Simulation summary

## amorphous InGaZnO₄ (a-InGaZnO₄), Ga atom (bonded to 5 O; 3.75 Å from the defect) at an O vacancy (charge +2; the missing O was bonded to 1 In, 1 Ga and 1 Zn; nearest metals In at 1.7 Å, Zn at 2.1 Å, Zn at 3.0 Å, Ga at 3.1 Å and Ga at 3.4 Å)
r2SCAN results
remark: not checked against measurements; a learned potential made the glass; includes a lasting rearrangement of the glass; without the cell's charged background, about 0.2 eV higher per unit of positive charge; with the core hole its sign may differ
initial-state chemical shift of the Ga 1s binding energy from its mean in the defect-free film: 0.31 eV
Ga 1s binding energy shift in the initial-state approximation, relative to the same atom without the defect: -0.17 eV